crystal  space group  case  functional  remark  result
ZrN  Fm-3m, no. 225  K impurity, rich limits set by the pure elements or spontaneous vacancies, ignoring other compounds  optB86b-vdW on r2SCAN geometries  the same calculation in r2SCAN missed its lab check  equilibrium Ea for Zr-vacancy-assisted diffusion from the ground-state site, Zr-rich 6.96 eV; equilibrium activation energy Q for diffusion via Zr vacancies in the N-rich limit, measured from its lowest-energy site 4.14 eV
ZrSi2  Cmcm, no. 63  Mo impurity, rich limits set by the pure elements or spontaneous vacancies, ignoring other compounds  r2SCAN meta-GGA  this method missed its lab check; this route is in doubt  equilibrium Ea for Zr-vacancy-assisted diffusion from the ground-state site, Zr-rich 8.36 eV; equilibrium activation energy Q for diffusion via Zr vacancies in the Si-rich limit, measured from its lowest-energy site 5.87 eV